First-principles data

GaAlO<sub>3</sub> (Cm, #8), biaxial ε<sub>∥</sub> = +1.5%, (100) plane by PBEsol (remark: doubtful) → hole mass (harmonic mean over directions) 3.342 m_e
GeCSi<sub>2</sub>O<sub>8</sub> (C2, #5) by PW91 → hole mass (harmonic mean over directions) 2.422 m_e
KLi<sub>6</sub>BiO<sub>6</sub> (R-3m, #166) by PBE+D4 → hole mass (harmonic mean over directions) 1.769 m_e
CdSnI<sub>4</sub> (C2/m, #12) by GLLB-SC → hole mass (harmonic mean over directions) 0.876 m_e
Cd<sub>3</sub>ZnBr<sub>8</sub>, 2D slab by LDA → hole mass (harmonic mean over directions) 0.804 m_e
Cd<sub>2</sub>Sb<sub>2</sub>O<sub>7</sub> (Fd-3m, #227), +3% [001] uniaxial strain, lateral dimensions fixed by PBEsol (remark: doubtful: the differences between the cells may be largely numerical noise or rounding) → hole mass (harmonic mean over directions) 2.650 m_e
tetragonal SrWO<sub>4</sub>, under an applied pressure of 7.5 GPa by PBEsol (remark: doubtful) → hole mass (harmonic mean over directions) 2.242 m_e
Rb5CuSe3 (P-62m), +2% biaxial strain in the (11-20) plane by r2SCAN (remark: doubtful) → hole mass (harmonic mean over directions) 3.056 m_e
SrCaC2O6 (Pmc21), +2.25% (001) biaxial strain by LDA (remark: doubtful) → hole mass (harmonic mean over directions) 3.617 m_e
AuBiSbCl (R3m, #160), under an applied pressure of 1 GPa by PBE → hole mass (harmonic mean over directions) 0.520 m_e
Pb<sub>4</sub>S<sub>2</sub>SeTe (P3m1, #156) by r2SCAN → hole mass (harmonic mean over directions) 0.428 m_e
CSiO<sub>4</sub> (F-43m, #216) by PBEsol (remark: doubtful) → hole mass (harmonic mean over directions) 1.416 m_e
BiNbO4 (Cmmm) by PBEsol → hole mass (harmonic mean over directions) 0.361 m_e, shear modulus (Hill average) 60.03 GPa, Young's modulus (Hill average) 160.4 GPa
Ga<sub>3</sub>Al<sub>3</sub>Sb<sub>3</sub>Bi<sub>2</sub>As (Cm, #8), under an applied pressure of 6 GPa by PBE → hole mass (harmonic mean over directions) 0.107 m_e
NaBiZr2O6 (P4/mmm) by PBEsol (remark: doubtful) → hole mass (harmonic mean over directions) 1.645 m_e
SnMgO<sub>2</sub> (P4/nmm, #129) by LDA → hole mass (harmonic mean over directions) 0.670 m_e
BPO<sub>4</sub> (I222, #23), uniaxially strained by +1.5% along [100] by LDA (remark: doubtful) → hole mass (harmonic mean over directions) 3.422 m_e
La<sub>5</sub>LuO<sub>9</sub> (R3, #146) by PBEsol (remark: doubtful) → hole mass (harmonic mean over directions) 2.371 m_e
PbS (Cmcm, #63) by rev-vdW-DF2 → hole mass (harmonic mean over directions) 0.204 m_e; vs measured: PbS (Fm-3m): hole mass = 0.1 m_e (approximate)
In<sub>3</sub>AlGa<sub>2</sub>N<sub>6</sub> (P31m, #157), uniaxially strained by +3% along [0001] by revPBE+D3(BJ) → hole mass (harmonic mean over directions) 0.220 m_e
HfTiO4 (I-4m2), +1% biaxial strain in the (110) plane by RPBE (remark: doubtful) → hole mass (harmonic mean over directions) 2.908 m_e
tetragonal LiH<sub>2</sub>N, biaxial ε<sub>∥</sub> = -3%, (110) plane by r2SCAN (remark: doubtful) → hole mass (harmonic mean over directions) 3.622 m_e
GeSiO4 (C2) by PBE+U (remark: doubtful) → hole mass (harmonic mean over directions) 3.485 m_e
hexagonal ZnSe, biaxially strained by +3% in the (0001) plane, cell otherwise fixed by PBE → hole mass (harmonic mean over directions) 0.200 m_e, energy relative to the unstrained cell 15.63 meV/atom, mean in-plane stress, positive in tension 3.508 GPa; vs measured: unstrained ZnSe (zincblende, F-43m): hole mass = 0.6 m_e
Ga<sub>2</sub>AlBN<sub>4</sub> (Pm, #6) by SCAN (remark: doubtful) → hole mass (harmonic mean over directions) 0.556 m_e
NbWReS<sub>6</sub>, 2D slab, biaxial strain ε<sub>∥</sub> = +2.4% by GLLB-SC → hole mass (harmonic mean over directions) 2.217 m_e
WMoTe<sub>4</sub> (P-6m2, #187) by PBE (remark: doubtful) → hole mass (harmonic mean over directions) 0.540 m_e
Li3AlH6 (R-3), +1% uniaxial strain along [0001] by PBE+D3(BJ) → hole mass (harmonic mean over directions) 0.999 m_e
Mo<sub>3</sub>WSe<sub>8</sub> (Imm2, #44), biaxial ε<sub>∥</sub> = +3.6%, (010) plane by GFN1-xTB (tight binding) → hole mass (harmonic mean over directions) 0.897 m_e, energy relative to the unstrained cell 24.63 meV/atom, mean in-plane stress, positive in tension 5.273 GPa
AlInN<sub>2</sub> (P4/mmm, #123), using the ScInN<sub>2</sub> cell parameters by PBE (remark: doubtful) → hole mass (harmonic mean over directions) 0.445 m_e
HfGeO4 (Pc) by LDA (remark: doubtful) → hole mass (harmonic mean over directions) 3.174 m_e
CdZnS<sub>2</sub> (P3m1, #156), +2% [0001] uniaxial strain, lateral dimensions fixed by PBEsol → hole mass (harmonic mean over directions) 0.422 m_e, energy relative to the unstrained cell 3.129 meV/atom, uniaxial stress, positive in tension 2.482 GPa